Calculated properties

(111)A-oriented InP with a clean 2×2 surface, reaction InCH3(g) → InCH3* (adsorption of a growth species), lateral cell area of 1.80 nm² / rev-vdW-DF2//r2SCAN+rVV10 (remark: not checked against measurements) / adsorption energy (negative if bound): -1.56 eV
clean InSb(110), reaction P2(g) → P2* (adsorption of a growth species), 1.80 nm² cell / HSE06-D3(BJ)//r2SCAN+rVV10 (remark: not checked against measurements) / adsorption energy (negative if bound): -1.34 eV